[TASK] interface-adjacent H interstitial in the Al2O3/GaN(0001) heterostructure, 2.0 Å into the amorphous Al2O3 from interface 2, the N face, (000-1), of GaN against Al2O3, bonded to 1 O at charge +1, bonded to 2 Al at charge -1 (remark: one site in one model; a metastable level in HSE06; its depth differs with its charge; the same calculation in HSE06 missed its lab check): defect transition level (0/-1) above E_V of GaN = 0.31 eV
[r2SCAN+rVV10] otherwise H-covered Si(001)-2×1 with rebonded SB steps, reaction GeCl2(g) → GeCl2* (addition to dangling bonds; the Ge atom bridges the two sites) at two neighbouring rebonded atoms at a step's foot (bare Si and bare Si), 4.73 nm² cell (remark: not checked against measurements; one of the step's bonds has already formed): E_ads of the unreacted molecule (negative = bound) = -2.56 eV
[r2SCAN+rVV10] Gd/Ta co-doped orthorhombic Pbcn Hf0.5Zr0.5O2 with 6.25% Gd and 6.25% Ta on the cation sites, stress-free, one quasi-random Hf14Zr14Gd2Ta2O64 cell: volume per cation site = 36.73 Å^3
[TASK on r2SCAN geometries] cadmium sulfide CdS (F-43m, No. 216), coherent twin boundary on (111), a rotation twin, repeated every 34 Å (remark: not checked against measurements; a shift away from the gap comes only from the repetition): calculated bandgap narrowing = -0.008 eV, VBM shift relative to the perfect crystal = 0.002 eV, conduction band offset relative to the perfect crystal (positive upward) = 0.010 eV
[r²SCAN] indium arsenide InAs (F-43m, No. 216), Zr on In's site at the coherent twin boundary on (111), a rotation twin, charge +1 (remark: not checked against measurements): dopant segregation energy at the site closest to the fault plane, taken from the side of the polar fault with the lower dopant energy, negative values meaning segregation is favored = -0.061 eV
[optB88-vdW//rev-vdW-DF2] reaction Sc(CH3NC(CH3)NCH2)(Me-amd)* → Sc(Me-amd)* + CH3NC(CH3)NCH2* on Sc/Si-terminated ScSi(010) (axes c < a < b), Me-amd: N,N'-dimethylacetamidinate (remark: this method puts whole depositions too far uphill; the program warned about an electronic state): energy change of the surface reaction, each species adsorbed on its own = 1.69 eV
[HSE06 on r2SCAN geometries] amorphous In-Zn oxide (In:Zn = 1:2), In atom (bonded to 5 O; 3.96 Å from the defect) at an O vacancy (charge +2; the missing O was bonded to 1 In and 3 Zn; nearest metals In at 2.3 Å, Zn at 2.4 Å, Zn at 2.5 Å, Zn at 2.7 Å and Zn at 3.3 Å) (remark: such values missed their lab check, which had only other elements; a learned potential made the glass): ¹¹⁵In C_Q = 218 MHz
[HSE06 on r2SCAN geometries] amorphous InGaZnO4 (cooled at 3 K/ps), Zn atom (bonded to 4 O at 1.88 to 2.36 Å), defect-free, quenched sample 3 (remark: such values missed their lab check; a learned potential made the glass): nuclear quadrupole coupling constant C_Q of ⁶⁷Zn = 39.9 MHz
[r²SCAN] SiC (P63mc, No. 186), B on Si's site at the Si core of the basal 90° Shockley partial, 4H polytype, Burgers vector 1/3⟨1-100⟩, line along ⟨11-20⟩, glide plane (0001), core structure: glide set, with the double-period reconstruction, one defect per 12.3 Å of line: distance between boron and its closest atom in the bulk, charge -1 = 1.76 Å, q_Löwdin(B), bulk, defect charge -1 = 0.10 e
[r²SCAN] baddeleyite-type HfO2, Mg-on-Hf substitution (Mg_Hf), net spin 0 μB at charge 0 and 1 μB at charge -1 (remark: one charge is never the lowest (negative U); this method missed its lab check): (0/1−) level relative to the valence band maximum = 0.57 eV, (0/1−) level's depth below the conduction band minimum = 4.01 eV
[optB88-vdW//rev-vdW-DF2] Al(C2H5)3 adsorbed on Al-terminated θ-CuAl2(001) precovered with 1.1 dmap per nm², 1.83 nm² cell, dmap: 1-dimethylamino-2-propoxide (remark: the same calculation in rev-vdW-DF2 missed its lab check on clean surfaces; it may split as it lands): adsorption energy E_ads (negative = bound) = -1.51 eV
[HISS] α-Al2O3 (R-3c, No. 167), P-on-Al substitution (P_Al), net spin 1 μB at charge +1 and 0 μB at charge 0 (remark: one charge is never the lowest (negative U); such barriers missed their lab check, and real ones can be far lower): classical activation energy for electron capture at charge +1, from the CC diagram = 0.73 eV, Marcus barrier height for electron trapping at the defect with charge +1 = 0.81 eV, classical barrier for hole capture at charge state 0 (configuration-coordinate diagram) = 1.98 eV, E_b (Marcus), hole capture, q = 0 = 1.31 eV
[r2SCAN ΔSCF on HSE06 geometries] amorphous InGaZn4O7 capped with amorphous Al2O3, O atom (bonded to 1 H at 0.98 Å and 3 Zn at 2.00 to 2.09 Å; bonded to the added H; 5.3 Å into the amorphous InGaZn4O7 from the interface) at Sn on Zn's site with added H (charge +3; 3.3 Å into the amorphous InGaZn4O7 from the interface) in a stack (remark: atoms' shifts narrowly missed their lab check; one small model of the interface): O 1s core-electron binding energy shift (ΔCEBE), zeroed at the interior average of the amorphous InGaZn4O7 film without the defect = 1.85 eV
[r2SCAN+rVV10] amorphous SiO2 with 4.1 OH/nm², band of the O-H stretch of hydrogen-bonded OH bonded to Si (the lower in wavenumber of 2 such; one mode per cell) at the reacting site after the step O-H* + SiH3(NiPr2) → O-SiH3* + HNiPr2, 1.5 nm² cell (remark: such values missed their lab check in r2SCAN+rVV10; one small patch, and a learned potential made the glass; the product may have lower forms; rough for a hydrogen-bonded group): Morse-estimated fundamental ν_01 = 3187 1/cm
[PBE0-D3(BJ)/SMD//B3LYP-D4] reaction in which HF in water splits the Si–N bond of Si(NH2)-NH at one vertex of a Si4(NH)6 cage mimicking silicon nitride (all other vertices bearing H), 3 further explicit waters, etchant at 1 mol/L, direct path with no adduct (remark: this method missed its lab check; ωB97M-V's Si-N barriers are far below those from measured etch rates): Gibbs free energy barrier at 25 °C (largest rise from the reactants or any preceding minimum) = 13.9 kJ mol⁻¹, log10 of the per-bond transition state theory rate in s⁻¹ at 25 °C in 1 M etchant = 10.4
[r²SCAN] cubic BAs (F-43m): d(As–B) for the 4 closest B atoms = 2.07 Å, stretching force constant between arsenic and each of its 4 nearest boron atoms = 8.2 eV/Å²